compound & functional & E$_v$(film) - E$_v$(substrate) [eV] & E$_c$(film) - E$_c$(substrate) [eV] \\
\hline
ZrS$_2$(0001) [P$\bar{3}$m1]/SrTe(100) [Fm$\bar{3}$m] & r2SCAN+rVV10 with HSE06 band edges & -1.71 & -2.24 \\
MgAl$_2$O$_4$(110) [Fd$\bar{3}$m]/Cu$_3$NbS$_4$(110) [P$\bar{4}$3m] & r2SCAN+rVV10 with HSE06 band edges & -1.77 & 2.93 \\
Ca$_2$Ta$_2$O$_7$(110) [Fd$\bar{3}$m]/CuGaS$_2$(110) [I$\bar{4}$2d] & r2SCAN+rVV10 with HSE06 band edges & -1.16 & 0.366 \\
RuSb$_2$(010) [Pnnm]/Ag$_2$BaS$_2$(10$\bar{1}$1) [P$\bar{3}$m1] & r2SCAN+rVV10 with HSE06 band edges & 0.454 & -1.01 \\
NiSi$_3$P$_4$(102) [I$\bar{4}$2m]/ZrO$_2$(100) [P4$_2$/nmc] & r2SCAN+rVV10 with HSE06 band edges & 4.65 & -0.127 \\
LuTaO$_4$(010) [P2/c]/Si(111) [Fd$\bar{3}$m] & r2SCAN+rVV10 with HSE06 band edges & -3.74 & 0.850 \\
BaTiO$_3$(010) [Amm2]/SnO(001) [P4/nmm] & r2SCAN+rVV10 with HSE06 band edges & -3.01 & 0.267 \\
Fm-3m NaBr(100) on I4/mmm Rb2HgO2(001) & r2SCAN+rVV10 with HSE06 band edges & -2.05 & -0.104 \\
GaN(110) [F$\bar{4}$3m]/MgTa$_2$O$_6$(100) [P4$_2$/mnm] & r2SCAN+rVV10 with HSE06 band edges & 1.37 & -0.0674 \\
P42/mnm SnO2(100) on Fm-3m KCl(100) & r2SCAN+rVV10 with HSE06 band edges & -0.281 & -4.02 \\
LiZnP(110) [F$\bar{4}$3m]/PbSe(100) [Fm$\bar{3}$m] & r2SCAN+rVV10 with HSE06 band edges & 0.203 & 1.74 \\
P42/mnm MgF2(101) on P63/mmc MoSe2(0001) & r2SCAN+rVV10 with HSE06 band edges & -5.22 & 3.01 \\